| Compound | Symmetry | System | Method | Remark | Result |
|---|---|---|---|---|---|
| α-Al2O3 | R-3c | Si on Al's site next to a vacancy of Al, charge +1, spin 3/2, about C3 symmetry, nucleus: Al with 6 O at 1.82 to 2.00 Å, 1.93 Å from the atom with the most spin, mean of 3 alike | PBEsol on HSE06 geometries | the ground state is unsure | aluminum-27 nuclear quadrupole coupling eQV_zz/h 3.57 MHz; Voronoi spin population of the atom -0.003 electrons |
| wurtzite AlN | - | Ge_Al, charge 0, spin 1/2, about Cs symmetry, nucleus: Al with 4 N at 1.89 to 1.90 Å, 5.22 Å from the atom with the most spin, mean of 2 alike | HSE06 | this charge is never the stable one | aluminum-27 nuclear quadrupole coupling eQV_zz/h 1.84 MHz; η_Q 0.22; Voronoi spin population of the atom 0.003 electrons; s contribution to the site's PAW-sphere spin magnetisation 0.001 electrons; p contribution to the site's PAW-sphere spin magnetisation 0.001 electrons |